## ScZrGe2As2 [P4mm]
r2SCAN results
compression modulus: 95 GPa

## Ti3C2Sn MAX phase
HSE06 results
formation energy per atom: -0.94 eV atom⁻¹

## calcium silver zinc silicide (CaAgZnSi2) [I-4m2], ε_biax = +3% in the (001) plane, all other strains zero
HSE06 results
remark: without LO-TO splitting
top zone-centre optical mode: 438 cm⁻¹

## potassium gold selenide (KAuSe2) [P4/mbm], -3% biaxial strain parallel to (100)
HSE06 results
calculated band gap Eg: 1.78 eV

## LiZrIrPb intermetallic [F-43m]
MS2 results
formation energy per atom: -0.57 eV atom⁻¹

## Co5Al4Pb intermetallic [P4/mmm]
PBEsol results
formation energy per atom: -0.31 eV atom⁻¹

## YScHf2Ag2 [P-1]
PBEsol results
compression modulus: 87 GPa

## MoSTe [C2/m], lattice parameters set to HfSTe values
r2SCAN+rVV10 results
lowest optical phonon frequency at Γ (imaginary shown as negative): -197.1 cm⁻¹

## zinc germanide (ZnGe) [Cmc21]
HSE06 results
remark: doubtful
D(E) averaged from about 0.2 eV below to about 0.2 eV above EF: 0.263 states/eV per atom

## InFeB2O6 [R-3]
HSE06 results
remark: not the ground state
formation energy per atom: -2.13 eV atom⁻¹

## Pb2Ag2SeTeF2 [P4mm]
r2SCAN results
conduction-band effective mass: 0.57 m_e

## KNaTeBr6 [P312], +1% uniaxial strain along [11-20]
HSE06 results
calculated direct band gap: 3.310 eV

## ScCu4In intermetallic [F-43m]
r2SCAN results
compression modulus: 126 GPa

## half-Heusler HfCoBi
RPA@r2SCAN results
formation energy per atom: -0.38 eV atom⁻¹

## La5YAu4Li2 [I4mm]
PBEsol results
calculated band gap Eg: 0.00 eV

## Li2Sr2BrCl5 [P1]
PBEsol results
remark: without LO-TO splitting
top zone-centre optical mode: 285 cm⁻¹